Calculated properties

## ZrLi2TeO6 (R3, rhombohedral)
r2SCAN+rVV10 results
crystallographic density D_x: 5.14 g/cc
decomposition energy (negative if stable): -5 meV per atom
cohesive energy: 5.24 eV/atom

## AlCuY (P-62m, hexagonal)
r²SCAN results
shear elastic modulus: 46.9 GPa
E: 120 GPa

## Ir3Hf9ScSi (P63/mmc, hexagonal)
r²SCAN results
crystallographic density D_x: 13.65 g/cc
decomposition energy (negative if stable): 139 meV per atom
cohesive energy: 6.80 eV/atom
N(E_F): 0.93 per eV per atom

## ScF3 (Pm-3m, cubic)
r2SCAN+rVV10 results
magnetization M: 0.00 μB per atom

## BaCaMn2O6 (P-62c)
r²SCAN results
V/N: 11.8 A^3/atom

## BeIr2LaSi (P4/nmm, tetragonal)
GGA-PBE results
bulk modulus K: 146 GPa

## UNCl (R-3m, rhombohedral)
r2SCAN+rVV10 results
E_form: -2.03 eV/atom

## PtGeTe (P21/c, monoclinic)
r2SCAN+rVV10 results
E_form: -0.49 eV/atom